First-principles data

formula, space group, case, method, remark, result
Co3PdNi2, P4/mmm, "(110) surface, 3.5 Å film", r2SCAN, -, avg. NN distance rNN 2.419 Å; film thickness measured between the outermost atomic centers 1.996 Å; min. internuclear distance 2.372 Å
RaCrS2, -, "(001) film, about 9 Å thick (on the ordered crystal's own axes), with Te for the outermost S", PBEsol, -, avg. NN distance rNN 2.750 Å; out-of-plane distance between the outermost atoms 7.122 Å; distance from a substituted site to the nearest host atom in the film 2.753 Å
LaAuZn2In, "I-4m2, #119", "(1 0 0) slab, 4.4 Å thick", r2SCAN, -, avg. NN distance rNN 2.745 Å; film thickness measured between the outermost atomic centers 3.054 Å; min. internuclear distance 2.569 Å
AcCN2F, "P21/m, #11", "(0 1 0) slab, 12.3 Å thick", r2SCAN, -, avg. NN distance rNN 1.717 Å; film thickness measured between the outermost atomic centers 10.60 Å; min. internuclear distance 1.225 Å
Ta2Pd, Fmmm, "(001) surface, 12.8 Å film", r2SCAN, -, avg. NN distance rNN 2.751 Å; film thickness measured between the outermost atomic centers 10.54 Å; min. internuclear distance 2.733 Å
Ti3MoRh2, "P4/mmm, #123", "(1 1 0) slab, 4.4 Å thick", r2SCAN, -, avg. NN distance rNN 2.528 Å; film thickness measured between the outermost atomic centers 2.179 Å; min. internuclear distance 2.500 Å
Ag3GaAl2, "Pmmn, #59", "(0 1 0) slab, 8.7 Å thick", r2SCAN, -, avg. NN distance rNN 2.656 Å; film thickness measured between the outermost atomic centers 7.113 Å; min. internuclear distance 2.611 Å
RuFeIrSi, "F-43m, #216", "(1 1 0) slab, 8.3 Å thick", r2SCAN, -, avg. NN distance rNN 2.495 Å; film thickness measured between the outermost atomic centers 6.540 Å; min. internuclear distance 2.433 Å
Rh3Ni7, "C2/m, #12", "(1 0 0) slab, 12.7 Å thick", PBEsol, -, avg. NN distance rNN 2.468 Å; film thickness measured between the outermost atomic centers 11.28 Å; min. internuclear distance 2.402 Å
CsCo2S2, "I4/mmm, #139", "(1 0 1) slab, 7.1 Å thick", r2SCAN, -, avg. NN distance rNN 2.493 Å; film thickness measured between the outermost atomic centers 6.337 Å; min. internuclear distance 2.203 Å
MoRu4Al3, "I4/mmm, #139", "(1 0 0) slab, 8.5 Å thick", r2SCAN, -, avg. NN distance rNN 2.538 Å; film thickness measured between the outermost atomic centers 6.492 Å; min. internuclear distance 2.482 Å
Hf4C2AsTe, P-6m2, "(11-20) surface, 5.1 Å film", r2SCAN, -, avg. NN distance rNN 2.357 Å; film thickness measured between the outermost atomic centers 4.676 Å; min. internuclear distance 2.165 Å
monoclinic LaTaO4, -, "(0 0 1) slab, 7.6 Å thick", PBEsol, -, avg. NN distance rNN 1.978 Å; film thickness measured between the outermost atomic centers 6.932 Å; min. internuclear distance 1.839 Å
La6ZnGa5, Immm, "(100) surface, 7.9 Å film", PBEsol, -, avg. NN distance rNN 3.155 Å; film thickness measured between the outermost atomic centers 5.461 Å; min. internuclear distance 3.107 Å
Zr8Au, "I4/mmm, #139", "(1 0 0) slab, 14.3 Å thick", r2SCAN, -, avg. NN distance rNN 3.020 Å; film thickness measured between the outermost atomic centers 12.60 Å; min. internuclear distance 2.723 Å
LiSbO3, "R-3c, #167", "(11-20) slab, 7.8 Å thick", HSE06, -, avg. NN distance rNN 1.897 Å; film thickness measured between the outermost atomic centers 7.296 Å; min. internuclear distance 1.818 Å
RuPt5, "P4/mmm, #123", "(1 1 0) slab, 7.7 Å thick", r2SCAN, -, avg. NN distance rNN 2.651 Å; film thickness measured between the outermost atomic centers 5.750 Å; min. internuclear distance 2.542 Å
Ba2P, Fd-3m, "(001) surface, 13.1 Å film", r2SCAN, -, avg. NN distance rNN 3.149 Å; film thickness measured between the outermost atomic centers 10.27 Å; min. internuclear distance 3.094 Å
NbAuSe2, "P63/mmc, #194", "(10-10) slab, 8.9 Å thick", r2SCAN, -, avg. NN distance rNN 2.493 Å; film thickness measured between the outermost atomic centers 7.084 Å; min. internuclear distance 2.448 Å
Zr6C5, C2/m, "(110) surface, 9.5 Å film", r2SCAN, -, avg. NN distance rNN 2.199 Å; film thickness measured between the outermost atomic centers 8.484 Å; min. internuclear distance 2.116 Å
In2Ga2BAs5, Cm, "(010) surface, 5.9 Å film", HSE06, -, avg. NN distance rNN 2.329 Å; film thickness measured between the outermost atomic centers 4.844 Å; min. internuclear distance 2.038 Å
RbGdTe4, "P4/nbm, #125", "(1 0 0) slab, 10.1 Å thick", PBEsol, -, avg. NN distance rNN 3.002 Å; film thickness measured between the outermost atomic centers 8.752 Å; min. internuclear distance 2.801 Å
Ca3Au2AgIn3, "P-62m, #189", "(10-10) slab, 13.7 Å thick", r2SCAN, -, avg. NN distance rNN 2.930 Å; film thickness measured between the outermost atomic centers 12.19 Å; min. internuclear distance 2.851 Å
Hf2NbC3, "P-3m1, #164", "(10-10) slab, 8.4 Å thick", r2SCAN, -, avg. NN distance rNN 2.145 Å; film thickness measured between the outermost atomic centers 7.097 Å; min. internuclear distance 2.043 Å
Sn3Se3S, "P21/m, #11", "ultrathin sheet, 1 layer thick", r²SCAN+rVV10, -, avg. NN distance rNN 2.642 Å; out-of-plane distance between the outermost atoms 7.404 Å; unit-cell parameter a 3.856 Å; b 10.80 Å
SrPd2Au4, "I4/mmm, #139", "(1 0 0) slab, 10.4 Å thick", r2SCAN, -, avg. NN distance rNN 2.782 Å; film thickness measured between the outermost atomic centers 9.631 Å; min. internuclear distance 2.677 Å
rock-salt GaP, -, "(0 0 1) slab, 7.6 Å thick", r2SCAN, -, avg. NN distance rNN 2.519 Å; film thickness measured between the outermost atomic centers 5.221 Å; min. internuclear distance 2.477 Å
Ti2VFe, "P4/mmm, #123", "(1 1 0) slab, 6.2 Å thick", PBEsol, doubtful, avg. NN distance rNN 2.476 Å; film thickness measured between the outermost atomic centers 4.223 Å; min. internuclear distance 2.370 Å
FeCo2Ni, "R3m, #160", "(11-20) slab, 7.4 Å thick", PBEsol, -, avg. NN distance rNN 2.365 Å; film thickness measured between the outermost atomic centers 6.155 Å; min. internuclear distance 2.321 Å
Pd7Al3, "C2/m, #12", "(1 1 0) slab, 3.9 Å thick", r2SCAN, -, avg. NN distance rNN 2.487 Å; film thickness measured between the outermost atomic centers 2.860 Å; min. internuclear distance 2.405 Å
Ni2Se3, "R-3c, #167", "(10-11) slab, 7.5 Å thick", r2SCAN, -, avg. NN distance rNN 2.286 Å; film thickness measured between the outermost atomic centers 6.444 Å; min. internuclear distance 2.252 Å
TiCrMnAl, "F-43m, #216", "(1 1 0) slab, 8.4 Å thick", r2SCAN, doubtful, avg. NN distance rNN 2.566 Å; film thickness measured between the outermost atomic centers 6.480 Å; min. internuclear distance 2.487 Å